Calculations on neutral antisite Pt on the Se sublattice (Pt_{Se}) (site 9 of 9) in VPt4SSe9 in P3m1 (45-atom cell, chemical potentials of the pure elements) with PET-OMat-S (machine-learned potential) (remark: doubtful: it includes the strain energy of another functional's geometry) yield a formation enthalpy of 1.29 eV. Calculations on neutral antisite La on the Ca sublattice (La_{Ca}) in CaLaSe2 in I41/amd (32-atom cell, chemical potentials of the pure elements) with LDA (remark: doubtful: it includes the strain energy of another functional's geometry) yield a formation enthalpy of -0.07 eV.